Calculated properties

Q: What does r2SCAN on HSE06 geometries give for a lutetium-on-hafnium substitution (LuHf) in polar orthorhombic hafnium oxide (space group Pca2₁, #29) (charge 0, spin 1/2, about C1 symmetry, nucleus: O with 3 Hf at 2.05 to 2.15 Å, 2.72 Å from the atom with the most spin) (remark: a lower, rearranged state exists; the defect's images may have set the spin's place; the electron may be partly the host's own)?
A: The quadrupole coupling eQVzz/h of ¹⁷O is 0.91 MHz and the net spin on the atom (in its Voronoi cell) is 0.049 electrons.